DFT results

At the r2SCAN+rVV10 level, (Sc, P)-codoped t-Hf0.5Zr0.5O2 (P42/nmc) with dopants on 6.25% and 6.25% of cation sites, respectively (fully relaxed, single Hf14Zr14Sc2P2O64 SQS) (remark: the tetragonal cell is distorted, and is tetragonal only on average; the cell is held, and may deform if free) shows an effective polar-mode frequency of 230 cm-1.
At the r2SCAN+rVV10 level, (Y, Mo)-codoped t-HfO2 (P42/nmc) with dopants on 6.25% and 3.12% of cation sites, respectively (fully relaxed, single Hf29Y2MoO64 SQS) (remark: the cell is held, and may deform if free) shows an effective polar-mode frequency of 180 cm-1.